DFT results

Crystal; Space group; Functional; Remark; Result
Sc3RuGa2AlZn2; Amm2; r2SCAN; -; "density of states within about 0.4 eV of the Fermi level 0.697 states/eV per atom; shear modulus (Hill average) 44.05 GPa; Young's modulus (Hill average) 115.0 GPa; energy of mixing from Sc3RuGa2Al3 and Sc3RuGa2Zn3 in the P-62m structure -0.162 meV/atom; Poisson's ratio (Hill average) 0.305; longitudinal speed of sound in a polycrystal 5.272 km/s"
InMnF3; P-1; PBEsol+DMFT; not the ground state; "largest lasting moment of a d shell in the paramagnet 4.913 μB; largest instantaneous moment of a d shell 4.922 μB"